DFT results

According to DFT-r2SCAN, Ni14AlSi in P4/mmm has a DOS at the Fermi level of 1.17 per eV per atom.

According to DFT-r2SCAN, ScZr3Nb in P-1 has a DOS at the Fermi level of 0.93 per eV per atom.

At the DFT-r2SCAN level, the zirconium aluminum germanide ZrAl2Ge in I4/mmm shows a DOS at the Fermi level of 0.40 per eV per atom.

At the DFT-r2SCAN level, florenskyite (TiFeP) shows a DOS at the Fermi level of 0.58 per eV per atom.

At the DFT-r2SCAN level, the sodium cadmium fluoride Na3Cd4F12 in Im-3 shows a DOS at the Fermi level of 0.40 per eV per atom.

At the DFT-r2SCAN level, Sc2Pd3In2 in R-3m shows a DOS at the Fermi level of 0.34 per eV per atom.

According to DFT-r2SCAN, Sr3Ir4Ga2 in C2/m has a DOS at the Fermi level of 0.40 per eV per atom.

At the DFT-r2SCAN level, the Sc-Ni-Bi compound Sc12Ni5Bi in Immm shows a DOS at the Fermi level of 0.79 per eV per atom.